Zr3RhNiAuZn3 (P3), neutral Au-on-Zr antisite defect (Au_{Zr}), 27-atom supercell, referenced to the pure elements by GGA-PBEsol → E_form 1.56 eV